Calculated properties

the gas-phase dissociation SeHBr → SeBr + H by ωB97M-V//ωB97X-D3(BJ) (remark: not checked against measurements) => ΔE_diss(0 K) 2.95 eV
disilicon dinitride oxide (Cmc2₁, #36), aluminum on the silicon site adjacent to an oxygen monovacancy, charge 0, spin 1/2, about C1 symmetry, nucleus: Si with 3 N at 1.71 Å, with the most spin by r²SCAN on HSE06 geometries (remark: this charge is never the stable one; the isotropic part lacks core polarization) => isotropic ²⁹Si hyperfine parameter A_iso -375 MHz, anisotropic part b of the silicon-29 hyperfine interaction (where A∥ = a + 2b) -36.4 MHz
(101) surface of α-cristobalite SiO₂ with a single-silanol density of 4.9 nm⁻², C atom (in a molecule with no bond to the surface; bonded to H and 2 C; one of 3 alike) of intact adsorbed pyridine, θ = 0.61 nm⁻² by PBEsol ΔSCF on r²SCAN+rVV10 geometries (remark: its lab check passed, but had no case like this) => BE(C 1s) relative to E_vac of the surface prior to adsorption (single-line experimental calibration) 290.85 eV
adsorbed acetylacetonato complex MoO(acac) on Mo(110), acac: acetylacetonate by rev-vdW-DF2 => r_max(Mo–O), adsorbate-internal bonds 2.07 Å